Computed values

HSE06 on r2SCAN+rVV10 geometries run on free-standing (110) slab of tetragonal (P42/nmc) Hf0.5Zr0.5O2 with 6 cation layers, orientation given in the axes of a 3.6 × 3.6 × 5.2 Å cell, Hf planes alternating with Zr planes, 3 H2O per surface, in-plane cell area 26 Å² (remark: the same calculation in r2SCAN+rVV10 missed its lab check; the bare film is only metastable) finished: energy change from the bare film (per H2O taken up, negative if favorable) = -1.198 eV